* F–P bond scission of PF* to F* + P* over the Al termination of Ni2Al3(10-11): r2SCAN+rVV10//rev-vdW-DF2 (remark: not checked against measurements) ΔE_r (each adsorbed species calculated separately) -2.53 eV
* inward diffusion of F at the stepped Ir(211) surface, the most weakly bound atom of an adsorbed layer of 9.6 F atoms/nm² (7 per cell), with the others left on the surface, from its most stable site up to 2.15 Å deep to that 2.15 to 4.3 Å deep: BEEF-vdW + harmonic transition-state theory on rescaled rev-vdW-DF2 geometries and vibrations (remark: not checked against measurements; metastable, as a structure with a displaced host atom lies over 1 eV lower; a lower minimum on the outer side makes the barrier from there higher; the saddle leads to a state with a displaced host atom) common logarithm of the first-order rate constant (s⁻¹) at 200 °C 5.5, common logarithm of the first-order rate constant (s⁻¹) at 300 °C 6.8, common logarithm of the first-order rate constant (s⁻¹) at 400 °C 7.8
* short-circuited TiN(111)/Al0.86B0.14N(0001)/TiN(111) capacitor with a wurtzite film and N-terminated electrodes, 8 cation planes thick, ordered alloy with zigzag chains of the rarer cation, rock-salt TiN strained to fit the film, single domain: RPBE on r2SCAN+rVV10 geometries (remark: the same calculation in r2SCAN+rVV10 missed its lab check; an electrode reconstructed; an interface reacted; includes any change in the interface's bonding) switching-induced shift of the electron injection barrier (P away from minus toward the electrode) 0.06 eV
* SiCl4 adsorbed on Ru/Si-terminated CsCl-type RuSi(110) precovered with 3.1 PF3 per nm², 0.97 nm² cell: rev-vdW-DF2 (remark: this method missed its lab check on clean surfaces) ΔE_ads (negative for stable adsorption) -0.45 eV, adsorption energy relative to that on the clean surface (positive = destabilized) -0.03 eV
* β-Si3N4(0001) slab capped with 6.0 NH2/nm² and 6.0 NH/nm², etch step (*N)2(*NH)Si(SH) + HF(g) + H2O(g) → (*N)2SiF(SH) + *NH2 + H2O(g) (HF breaking the Si-N back bond (to *NH), with H2O as the proton's relay), 1.50 nm² cell: r2SCAN+rVV10 (remark: a proton is already shared or passed in the adsorbed state) vibrational zero-point correction to ΔE‡ with respect to the pre-reaction adsorption complex 0.01 eV, ZPE contribution to E_coads of both molecules before reaction 0.22 eV
* the aqueous cleavage of the Sn-O bond of Sn(CH3)2(OH)-OSn(OH)2CH3 (a cluster model of a tin-oxo resist) by HCl, 3 further explicit waters, etchant at 1 mol/L, its parts already together, a path on which the metal first binds the new group: ωB97M-V/C-PCM//B3LYP-D4 (remark: this method missed its lab check; the vibrations don't confirm a saddle; includes the metal's uptake of water; the metal may hold too few waters; forms with a further bridge, which can be much lower, were left out) free energy of the Sn–Cl bond-forming transition state TS1 relative to the isolated reactants at 25 °C -42.8 kJ mol⁻¹
* Rh(CH2CHCH2)(CO)2 adsorbed on Si-terminated MnP-type RhSi(011) (axes b < a < c) precovered with 3.8 CH2CHCH2 per nm², 1.58 nm² cell: RPBE//rev-vdW-DF2 (remark: the same calculation in rev-vdW-DF2 missed its lab check on clean surfaces; the layer has a lower arrangement that the search missed) ΔE_ads (negative for stable adsorption) 1.12 eV, adsorption energy relative to that on the clean surface (positive = destabilized) 2.16 eV
* ceria (CeO2) in Fm-3m, Cu on Ce's site, in the growth that favours it most, with chemical potentials relative to the elements of -0.47 eV for Cu and -8.97 eV for Ce: r2SCAN with HSE06 band edges (remark: an unsure finite-size correction; not checked against measurements) E_f(q = +5, E_F = E_VBM) -2.02 eV
* substrate-free ZrO2 film 6 cation layers thick, cut parallel to the (101) plane of the tetragonal P42/nmc crystal, indexed on a 3.6 × 3.6 × 5.2 Å cell, bare, doped with 1 Be for Zr and 1 O vacancy per 45 Å² cell, dopants in the outermost cation layer: one-shot HSE06 on r2SCAN+rVV10 orbitals and geometries (remark: not checked against measurements) incorporation energy per Be dopant from wurtzite BeO, with monoclinic ZrO2 as by-product 0.840 eV per Be
* Ge(100)-(2×1), with one OH and one H on each dimer, and every OH on the same side of the row, C atom (in C6H18N3Sn; bonded to 3 H and N; one of 6 alike) of the adsorbed product of the step O-H* + Sn(NMe2)4 → O-Sn(NMe2)3* + HNMe2, coverage 0.78 per nm²: HSE06 ΔSCF on r2SCAN+rVV10 geometries (remark: not checked against measurements; the product may have lower forms) XPS chemical shift of C 1s relative to carbon bonded to 3 H and N in gaseous tetrakis(dimethylamino)tin -0.65 eV
* zincblende GaP in F-43m, Pt_Ga, in its lowest form at each charge: HSE06 (remark: the spin is unsure; not checked against measurements) formation energy change ΔE_form of the defect in charge state 0 for a -1.5% hydrostatic change in cell volume -12 meV, formation energy change ΔE_form of the defect in charge state 0 for a +1.5% hydrostatic change in cell volume 12 meV, E_f(ε) − E_f(0) for charge state q = 0, biaxial strain ε = -2% in the (001) plane, most favorable orientation -25 meV, E_f(ε) − E_f(0) for charge state q = 0, biaxial strain ε = +2% in the (001) plane, most favorable orientation 14 meV, ΔE_form (-1% strain, uniaxial stress ∥ [110], q = 0, most stable orientation) -5 meV, ΔE_form (+1% strain, uniaxial stress ∥ [110], q = 0, most stable orientation) 4 meV
* bixbyite Y2O3, (N_O + N_O) complex, charge -1, spin 1/2, about C2 symmetry, nucleus: Y with 2 N at 2.25 to 2.26 Å and 4 O at 2.30 to 2.35 Å, 2.25 Å from the atom with the most spin: PBEsol on HSE06 geometries (remark: this charge is never the stable one; the isotropic part lacks core polarization) ⁸⁹Y Fermi contact coupling a_iso 9.33 MHz, A_dip(⁸⁹Y) (A∥ = A_iso + 2A_dip) 0.26 MHz
* near-interface Ge vacancy in SiO2/Ge(001), 4.9 Å into the Ge from interface 1, at a site bonded to 4 Ge: HSE06 (remark: one site in one model; this method missed its lab check) A_iso(73Ge) of the atom with the highest spin population, q = -1 -159.1 MHz
* bare Pd(111), surface Pd atom (bonded to 9 Pd, and to Al of the adsorbate; level with the adsorbate-free surface's top heavy atom; one of 2 alike) beside the adsorbed product of the step AlMe3 → AlMe2* + Me*, coverage 0.95 per nm²: r2SCAN+rVV10 (remark: the product may have lower forms) shortest Pd–Pd bond length 2.72 Å, maximum bond distance r_max(Pd–Pd) 2.85 Å, d(Pd–Al_ads) 2.40 Å
* dissociation of adsorbed Rh(hfac)(CO)2 into adsorbed Rh(CF3C(O)CC(CF3)O)(CO)2 and adsorbed H on Rh(111) carrying 10.2 preadsorbed Si atoms per nm², 1.57 nm² cell, hfac: hexafluoroacetylacetonate: harmonic transition-state theory on RPBE//rev-vdW-DF2 (remark: the barrier may be too high, as the path starts above the reactants' lowest state; the surface itself rearranges; may be too fast, as any rise to the separated fragments isn't counted) log10 of the reaction probability per incident gas molecule at 300 °C -2.1
* interstitial H in amorphous In-Hf-Zn-O with an In:Hf:Zn atomic ratio of 3:1:2, charge -1, as a hydroxyl whose O is bonded to Zn at 1.98 Å, Hf at 2.21 Å, with the next O 1.87 Å from H: r2SCAN (remark: a learned potential made the glass; this method's wavenumbers just missed their lab check) O-H stretching vibration wavenumber without anharmonic correction 3482 cm⁻¹, O–H distance 0.976 Å, net Bader charge of H 0.58 e
* a-In-Zn-O (cation ratio In:Zn = 1:1), Zn atom (bonded to 4 O at 1.95 to 2.09 Å), defect-free, quenched sample 6: HSE06 on r2SCAN geometries (remark: such values missed their lab check; a learned potential made the glass; the sign means little, as η is near 1) C_Q(⁶⁷Zn) 22.4 MHz
* initially bare amorphous HfO2, then modified (added HCl: 0.8 per nm²), recoil ejection of Cl from the surface, kick along the outward normal to the Cl atom, which has 1 Cl-Hf bond to the surface and is outermost, 1.19 nm² cell at 0 K: r2SCAN (remark: a learned potential made the glass) length of the Cl-Hf bond anchoring it to the surface prior to recoil 2.38 Å, Bader charge on the kicked Cl atom before the kick -0.67 e, pre-recoil average Bader net charge of the hafnium atoms bonded to it 2.59 e
* the gas-phase dissociation GaMe3(thf)⁺ → GaMe2(thf) + CH3⁺, thf: tetrahydrofuran: ωB97M-V//ωB97X-D3(BJ) (remark: not checked against measurements) 0 K dissociation energy 5.53 eV
* cubic In2O3, (Sn_In + V_O) complex, on the In site with 6 O neighbours at a mean 2.19 Å, net spin 1 μB at charge +2 and 0 μB at charge +1: DD-r2SCAN (remark: one charge is never the lowest (negative U); the pair isn't bound at some charges) configuration-coordinate difference ΔQ between the q = +2 and q = +1 equilibrium geometries 3.22 amu^½ Å, maximum atomic displacement between charge states +2 and +1 0.22 Å
* polar orthorhombic (Pca21) ZrO2 with Er on 6.25% of the cation sites and compensating vacancies on 1.56% of the O sites, clamped to the polar phase's (111) plane at +2% biaxial strain, in its own lowest orientation, one quasi-random Zr30Er2O63 cell: r2SCAN+rVV10 mean Bader net atomic charge on erbium 2.21 e, mean Bader net atomic charge on zirconium 2.69 e, mean Bader net atomic charge on oxygen -1.35 e
* an extra H atom in amorphous Ta4N, mean over cells, no tunneling: r2SCAN + harmonic transition-state theory (remark: not checked against measurements; for H in metallic glasses such barriers are mostly above the measured ones; a learned potential made the glass; may be off by several orders of magnitude) log₁₀[D(25 °C)/(m²/s)] -18.2, log₁₀[D(100 °C)/(m²/s)] -15.8, log₁₀[D(400 °C)/(m²/s)] -11.7
* non-crystalline AlOF, ligand transfer F* + SiHCl(CH3)2 → Cl* + SiHF(CH3)2, which hands Cl to a top Al atom (originally bonded to 4 F and 2 O), 1.39 nm² cell: ωB97M-V//r2SCAN+rVV10 (remark: not checked against measurements; one site of one small amorphous model; the starting site has a lower form) energy of the lowest-energy bound state located relative to the separated reactants -1.49 eV, ΔE_r from the lowest-energy bound state found to the separated products 1.40 eV
* gaseous Se(OH)(OEt), name: ethoxo(hydroxo)selenium: G0W0@ωB97X-D3(BJ)//ωB97X-D3(BJ) vertical ionization energy from occupied level 1 (counted from the HOMO, degenerate levels as one) 8.9 eV, vertical ionization energy from occupied level 2 (counted from the HOMO, degenerate levels as one) 11.0 eV, vertical ionization energy from occupied level 3 (counted from the HOMO, degenerate levels as one) 11.6 eV, vertical ionization energy from occupied level 4 (counted from the HOMO, degenerate levels as one) 12.8 eV, vertical ionization energy from occupied level 5 (counted from the HOMO, degenerate levels as one) 13.3 eV, vertical ionization energy from occupied level 6 (counted from the HOMO, degenerate levels as one) 13.9 eV